DFT results

Calculations on Re3PtFe4 (space group Fmm2) with HISS yield a theoretical band gap of 0.00 eV.
With HSE06, we obtain for the monoclinic BeP2 (001) surface (space group P21/c) (10.3 Å film) a theoretical band gap of 0.84 eV.
Calculations on tetragonal Ir5Cr (space group P4/mmm) with HISS yield a theoretical band gap of 0.00 eV.
With PBEsol, we obtain for the tetragonal Ni5Fe4 (100) surface (space group I4/mmm) (15.0 Å film) a theoretical band gap of 0.00 eV.
With HSE06, we obtain for the monoclinic Cu2AgCa2 (100) surface (space group C2/c) (14.2 Å film) a theoretical band gap of 0.00 eV.
With HISS+SOC, we obtain for the hexagonal AuLiC2 (11-20) surface (space group P-6m2) (9.4 Å film) a theoretical band gap of 2.35 eV.
With HSEsol, we obtain for the (110) surface of Ag2PdSnF8 (space group P-1) (11.2 Å film) a theoretical band gap of 2.81 eV.
With r2SCAN, we obtain for orthorhombic Au3Yb (space group Pmmn) a theoretical band gap of 0.00 eV.
Calculations on Li5AgO4 (space group C2/m) with GW (G0W0@r2SCAN) yield a theoretical band gap of 3.78 eV.
With HSE06, we obtain for the tetragonal ordered In0.2Ga0.8Sb (100) surface (space group I-4) (4.9 Å film) a theoretical band gap of 0.49 eV.
Calculations on monoclinic Zn2La2SiGe (space group C2/m) with HSE06 yield a theoretical band gap of 0.00 eV.
Calculations on monoclinic Lu2SiGeO7 (space group Cm) with DD-RSH-CAM yield a theoretical band gap of 8.02 eV.
With HSE12, we obtain for monoclinic ZnCd2S3 (space group Cm) a theoretical band gap of 2.74 eV.
Calculations on a film, in (001) orientation, of MnSi2 (about 15 Å thick) with PBEsol+DMFT yield a theoretical band gap of 0.00 eV.
With HSE06, we obtain for the orthorhombic ZnZr2N (001) surface (space group Cmcm) (8.8 Å film) a theoretical band gap of 0.00 eV.
With HSE06, we obtain for the cubic AuBa2P (110) surface (space group Fm-3m) (16.5 Å film) a theoretical band gap of 0.94 eV.
With LDA+SOC, we obtain for the tetragonal CdRb2F4 (001) surface (space group I4/mmm) (6.9 Å film) a theoretical band gap of 3.68 eV.
With HSE06, we obtain for the (110) surface of Y2SiSe (space group I41/amd) (8.1 Å film) a theoretical band gap of 0.00 eV.
Calculations on triclinic Au2Ni2Y3 (space group P-1) with HSE06 yield a theoretical band gap of 0.00 eV.
With LDA, we obtain for Os3Pd4 (space group C2/m) a theoretical band gap of 0.00 eV.
With TM, we obtain for tetragonal CoGaZr4 (space group I422) a theoretical band gap of 0.00 eV.
Calculations on monoclinic Al4Ga6AsN3P6 (space group C2) with HSE06 yield a theoretical band gap of 1.40 eV.
Calculations on the tetragonal CuNiZrSi2 (100) surface (space group I-4m2) (3.7 Å film) with PBEsol yield a theoretical band gap of 0.00 eV.
With PBEsol, we obtain for the (11-20) surface of LaAu2ZnAl2 (space group P-3m1) (4.4 Å film) a theoretical band gap of 0.00 eV.